4H-SiC (P63mc), As on Si's site next to a vacancy of Si, 4H polytype, charge -2, spin 1/2, on the quasi-cubic site of Si and the quasi-cubic site of Si, about C1 symmetry, nucleus: C with 3 Si at 1.78 Å, 3.38 Å from the atom with the most spin | r²SCAN on HSE06 geometries | N↑ − N↓ in the atom's Voronoi cell 0.120 electrons
gaseous ReBr2 | PBE0-D3(BJ) | Re-Br bond distance, center to ligand 2.416 Å | q_IAO of the central Re 0.89 e | q_Bader(Re), central atom 1.04 e
an isolated pair of neutral Cl and Y atoms, lowest electronic state found, relative to the separate atoms | scalar-relativistic ωB97M-V (remark: not checked against measurements) | interaction energy at a separation of 1.8 Å 0.063 eV | interaction energy at a separation of 2 Å -3.586 eV | interaction energy at a separation of 2.2 Å -5.022 eV
CH₃C(CH₂)N* → CH₃C(CH)N* + H* on Co/Si-terminated CoSi(100) | rev-vdW-DF2 (remark: this method missed its lab check) | energy barrier for the surface reaction from the adsorbed initial state 0.61 eV
amorphous InGaZnO₄ with a low mass density of 5.24 g cm⁻³, Ga atom (bonded to 4 O at 1.82 to 1.86 Å), defect-free, quenched sample 2 | HSE06 on r²SCAN geometries (remark: such values missed their lab check; a learned potential made the glass) | ⁷¹Ga NMR quadrupolar coupling parameter C_Q 9.1 MHz
shorted KNbO₃ FeCAP (P4mm phase, (001) orientation) with SrO-terminated SrMoO₃(001) on both sides, 17 cation planes thick, ending in NbO2, cubic perovskite SrMoO3 strained to fit the film, abrupt single-domain model | spin-polarized r²SCAN+rVV10 on geometries relaxed without spin (remark: the same calculation in HSE06 missed its lab check; sensitive to the k-mesh; carriers spilled into the film in r2SCAN+rVV10, so barriers and fields reflect a pinned band edge, not the interface; rough, as the potential in the film isn't linear) | Schottky barrier for electrons ΦBn (P away from the contact) -0.39 eV | conduction-band offset from the electrode Fermi level (P toward the interface) -0.36 eV | hole injection barrier at the electrode from which the polarization points away 2.35 eV | hole barrier height for polarization directed toward the interface 2.31 eV
Al(Me-amd)(C2H5)2 adsorbed on Al-terminated θ-CuAl2(001), Me-amd: N,N'-dimethylacetamidinate | detailed balance with unit sticking on rev-vdW-DF2 (remark: this method missed its lab check on binding energies) | log10(kd/s⁻¹) for desorption at 200 °C 3.4 | log10(kd/s⁻¹) for desorption at 300 °C 6.6 | log10(kd/s⁻¹) for desorption at 400 °C 8.8
shorted metal-ferroelectric-metal structure of Pca2_1 Hf₀.₅Zr₀.₅O₂(001) with Mo(110) as top and bottom electrodes, 8 cation planes thick, ordered alloy, bcc Mo strained to fit the film, abrupt single-domain model, polarization counted from cubic fluorite, with La in place of all the outermost cations and 1/2 O removed for each outermost cation at its top interface, at the top electrode | LDA on r²SCAN+rVV10 geometries (remark: the same calculation in r2SCAN+rVV10 missed its lab check; includes any change in the interface's bonding) | n-type SBH difference between polarization states (away from minus toward the electrode) 0.69 eV
gaseous AsEt, name: ethylarsenic | ωB97M-V//ωB97X-D3(BJ) | As-centred 4p character of the orbital holding the additional electron in the structurally relaxed anion 93 % | √⟨r²⟩ of the excess-electron orbital at the anion's equilibrium structure 1.9 Å
gas-phase reaction ZrHCl3 → ZrCl3 + H | a collision-limit estimate on CCSD(T)//PBE0-D3(BJ) (remark: not checked against measurements) | log10 of the upper-bound first-order rate constant (s⁻¹) in the high-pressure limit at 200 °C -15.6 | log10 of the upper-bound first-order rate constant (s⁻¹) in the high-pressure limit at 300 °C -10.1 | log10 of the upper-bound first-order rate constant (s⁻¹) in the high-pressure limit at 400 °C -6.2
decomposition of adsorbed RuCl₂(CO)₃ to adsorbed RuCl₂(CO)₂ and adsorbed CO on the Ru(0001) surface | harmonic transition-state theory on r²SCAN+rVV10//rev-vdW-DF2 (remark: the same calculation in rev-vdW-DF2 missed its lab check on barriers; it probably has a faster way to split; further bonds break past the saddle) | log10 k_fwd (s⁻¹) at 200 °C 11.0 | log10 k_fwd (s⁻¹) at 300 °C 11.3 | log10 k_fwd (s⁻¹) at 400 °C 11.5 | log10 of the site-normalized backward rate constant in s⁻¹ at unit coverages, 300 °C 5.2 | log10 of the reactive uptake coefficient per gas-surface collision at T = 300 °C 0.0
antipolar Pbca ZrO₂ (211) slab in vacuum (5 cation layers), indexed on a 10.1 × 5.3 × 5.1 Å cell, at +1.5% biaxial strain, bare | r²SCAN+rVV10 (remark: not checked against measurements) | ECoN in cation layer 1 from the surface (mean of both sides) 5.6 | ECoN in cation layer 2 from the surface (mean of both sides) 6.8 | ECoN in cation layer 3 from the surface (mean of both sides) 6.8
gaseous GaMe2(NiPr2), name: (diisopropylamido)dimethylgallium | binary-encounter-Bethe (BEB) theory on Hartree-Fock orbitals with an ωB97M-V threshold (remark: not checked against measurements) | total ionization cross section at an incident electron energy of 8 eV 0.0739 Å² | total ionization cross section at an incident electron energy of 10 eV 0.482 Å² | total ionization cross section at an incident electron energy of 12 eV 1.12 Å² | total ionization cross section at an incident electron energy of 15 eV 3.08 Å² | total ionization cross section at an incident electron energy of 20 eV 9.06 Å² | total ionization cross section at an incident electron energy of 30 eV 17.8 Å²
wurtzite GaN (P63mc), P on N's site next to a vacancy of N, charge +3, atom: P with 4 Ga at 2.17 to 2.25 Å, part of the defect | HSE06 ΔSCF on r²SCAN geometries (remark: such values missed their lab check, which had only other elements) | ΔEB(P 2p) relative to P_Ga (q = +2) -4.77 eV
gas-phase reaction ScF → Sc + F | CCSD(T)//PBE0-D3(BJ) (remark: not checked against measurements; a ground state's spin is unsure; the program warned about an electronic state) | bond dissociation enthalpy at 298 K 603.2 kJ mol⁻¹
clean (010) face of orthorhombic NiSi (Pnma, shortest axis b), surface Si atom (bonded to 4 Ni and Si, and to N of the adsorbate; level with the adsorbate-free surface's top heavy atom; one of 2 alike) beside intact adsorbed benzotriazole, coverage 0.89 per nm² | r²SCAN+rVV10 (remark: the thin slab distorts; the surface is metastable, as it has a lower form) | shortest Si–Ni bond length 2.25 Å | maximum Si–Ni bond length 2.44 Å | Si–Si bond length 2.55 Å | Si(surface)-N(adsorbate) bond distance 1.80 Å